## Sr3Tc2O8 in R-3m
LAK results
density of electronic states g(E) within roughly 0.4 eV on either side of the Fermi level: 0.761 states/eV per atom

## Ta2Nb5C7 in C2/m, ordered, space group C2/m, 48% unlike pairs
PBEsol results
density of electronic states g(E) within roughly 0.4 eV on either side of the Fermi level: 0.347 states/eV per atom
energy relative to the C2/m ordering with 33% unlike pairs: -0.739 meV per atom

## SiMo4Ge7 in Pm, +4.5% biaxial strain in the (001) plane
r2SCAN results
density of electronic states g(E) within roughly 0.4 eV on either side of the Fermi level: 0.156 states/eV per atom
strain energy per atom: 61.92 meV per atom
average in-plane stress (tensile positive): 13.21 GPa

## Ta2MoWSi8 in C222
TPSS results
density of electronic states g(E) within roughly 0.4 eV on either side of the Fermi level: 0.369 states/eV per atom

## MgCr4Se8 in R3m
r2SCAN results
density of electronic states g(E) within roughly 0.4 eV on either side of the Fermi level: 0.356 states/eV per atom
near-E_F spin polarization: 60.81 %
maximum site-projected spin moment: 3.101 Bohr magnetons

## BiSbSe2 in P3m1, lattice fixed to that of BiSbTe2
LAK results
density of electronic states g(E) within roughly 0.4 eV on either side of the Fermi level: 0.120 states/eV per atom

## As3Ga3N4Sb2 in P3m1
rVV10 results
density of electronic states g(E) within roughly 0.4 eV on either side of the Fermi level: 0.349 states/eV per atom

## TaNb5As2P4 in Imm2, uniaxially strained by -0.5% along [001]
PBEsol results
density of electronic states g(E) within roughly 0.4 eV on either side of the Fermi level: 0.261 states/eV per atom
strain energy per atom: 0.320 meV per atom
uniaxial stress (tension positive): -1.024 GPa

## AlVC2 in P3m1
SCAN results
density of electronic states g(E) within roughly 0.4 eV on either side of the Fermi level: 0.293 states/eV per atom
near-E_F spin polarization: 32.82 %
maximum site-projected spin moment: 0.622 Bohr magnetons

## Ti2TaMoSe8 in Pmm2
LDA results
density of electronic states g(E) within roughly 0.4 eV on either side of the Fermi level: 0.534 states/eV per atom

## Ta2NbN3 in Imm2, biaxial ε_∥ = -1.2%, (001) plane
PBEsol results
density of electronic states g(E) within roughly 0.4 eV on either side of the Fermi level: 0.114 states/eV per atom
strain energy per atom: 6.862 meV per atom
average in-plane stress (tensile positive): -8.040 GPa

## PtWO4 in P2/c, lattice fixed to that of NiWO4
revPBE results
density of electronic states g(E) within roughly 0.4 eV on either side of the Fermi level: 0.401 states/eV per atom

## PbSiGe2 in P-4m2, P222 order
LDA results
remark: doubtful
density of electronic states g(E) within roughly 0.4 eV on either side of the Fermi level: 0.155 states/eV per atom

## TiV2NbO8 in Pm, biaxial ε_∥ = +2%, (010) plane
PBEsol results
density of electronic states g(E) within roughly 0.4 eV on either side of the Fermi level: 0.387 states/eV per atom
near-E_F spin polarization: 80.16 %
maximum site-projected spin moment: 1.312 Bohr magnetons
strain energy per atom: 8.385 meV per atom
average in-plane stress (tensile positive): 4.137 GPa

## ordered In0.5Ga0.5Sb0.5As0.5 in Cm
PBEsol results
density of electronic states g(E) within roughly 0.4 eV on either side of the Fermi level: 0.085 states/eV per atom

## Ba2SrNb3O9 in P4/mmm
PBE results
density of electronic states g(E) within roughly 0.4 eV on either side of the Fermi level: 0.249 states/eV per atom

## HfTiTaN3 in P-3m1, biaxial ε_∥ = +1.5%, (0001) plane
LDA results
density of electronic states g(E) within roughly 0.4 eV on either side of the Fermi level: 0.386 states/eV per atom
average in-plane stress (tensile positive): 6.871 GPa

## V2Al5 in P4/mbm, +1% uniaxial strain along [100]
SCAN results
density of electronic states g(E) within roughly 0.4 eV on either side of the Fermi level: 0.549 states/eV per atom

## ZrCo6Ge6 in P6/mmm, +1.6% biaxial strain in the (11-20) plane
PBE+SOC results
density of electronic states g(E) within roughly 0.4 eV on either side of the Fermi level: 0.727 states/eV per atom

## Nb3CN2 in C2/m, +3.6% uniaxial strain along [001], other dimensions held
r2SCAN results
density of electronic states g(E) within roughly 0.4 eV on either side of the Fermi level: 0.380 states/eV per atom
strain energy per atom: 21.05 meV per atom
uniaxial stress (tension positive): 16.17 GPa

## TaMo3S8 in Pmm2
r2SCAN results
density of electronic states g(E) within roughly 0.4 eV on either side of the Fermi level: 0.209 states/eV per atom

## InCu3O2 in Pmma
r2SCAN results
density of electronic states g(E) within roughly 0.4 eV on either side of the Fermi level: 0.131 states/eV per atom

## ordered Ta0.5Nb0.5Co2 in P-6m2, biaxial ε_∥ = +1.2%, (0001) plane
PBE results
density of electronic states g(E) within roughly 0.4 eV on either side of the Fermi level: 1.425 states/eV per atom
near-E_F spin polarization: -8.01 %
maximum site-projected spin moment: 0.784 Bohr magnetons

## In2B4N5As in P3m1
PBE+D3 results
remark: doubtful: the k-mesh, or the interpolation on it, may be too coarse
density of electronic states g(E) within roughly 0.4 eV on either side of the Fermi level: 0.198 states/eV per atom

## ordered WGe0.25Si1.75 in Pm, biaxial ε_∥ = -0.8%, (001) plane
PBEsol results
density of electronic states g(E) within roughly 0.4 eV on either side of the Fermi level: 0.143 states/eV per atom

## ZnCdPbO3 in P4mm
rev-vdW-DF2 results
density of electronic states g(E) within roughly 0.4 eV on either side of the Fermi level: 0.072 states/eV per atom

## CaPbPt6O8 in Pm-3
PBE results
density of electronic states g(E) within roughly 0.4 eV on either side of the Fermi level: 0.232 states/eV per atom

## Fe5CoB6 in Amm2, biaxial ε_∥ = +2.4%, (100) plane
WC results
density of electronic states g(E) within roughly 0.4 eV on either side of the Fermi level: 0.712 states/eV per atom
near-E_F spin polarization: -41.21 %
maximum site-projected spin moment: 1.649 Bohr magnetons

## Sn4GePb7 in Cm
PBEsol results
density of electronic states g(E) within roughly 0.4 eV on either side of the Fermi level: 0.252 states/eV per atom

## Ir5NiGe3Si3 in Imm2
LDA results
density of electronic states g(E) within roughly 0.4 eV on either side of the Fermi level: 0.383 states/eV per atom

## CuTe in P63/mmc
WC results
density of electronic states g(E) within roughly 0.4 eV on either side of the Fermi level: 0.355 states/eV per atom

## CsGa7 in R-3m, uniaxially strained by -1.5% along [1-100]
PBEsol results
density of electronic states g(E) within roughly 0.4 eV on either side of the Fermi level: 0.154 states/eV per atom
strain energy per atom: 1.125 meV per atom
uniaxial stress (tension positive): -1.033 GPa